DFT results

DFT-PBEsol predicts that Al2CS [I-42d] has an orientationally averaged refractive index in the long-wavelength limit of 2.589.

hybrid DFT (HSE06) predicts that YNi4Cu [F-43m] has a softest optical mode frequency at q = 0 (negative if unstable) of 114.3 cm-1.

MACE-MPA-0 (machine-learned potential) gives TaPt [Amm2] (on the lattice of MoPt) (remark: without LO-TO splitting) a highest optical phonon frequency at Γ of 193 cm-1.

optB88-vdW gives BeZnSi2Sb4 [I-4] a harmonic average of the effective mass of holes over crystal directions of 0.124 m_0.